Simulation summary

Calculations on Bi-site Cd in tetradymite-type Bi2Te2Se (1 out of 14) with PET-OMat-S+D3(BJ) (machine-learned potential) yield a substitution energy of 0.16 eV. With DFT-r2SCAN, we obtain for Ga1 Si3 Y3 (space group Imm2, no. 44) a formation energy of -0.83 eV per atom. Calculations on ordered Ba0.5Ca0.5ZnSn (space group Imm2, no. 44) with PET-OMat-S (machine-learned potential) yield a volume of 29.1 Å³ per atom. Calculations on the neutral Hg vacancy (site 3 of 3) in ordered Hg0.375Zn0.625S (space group Pm, no. 6) (supercell of 32 atoms) with BEEF-vdW (remark: doubtful: the moment doesn't fit the electron count, so bands are partly filled on this k-mesh) yield a calculated widest gap near the Fermi level of 1.080 eV and a calculated gap between filled and empty levels of 0.000 eV.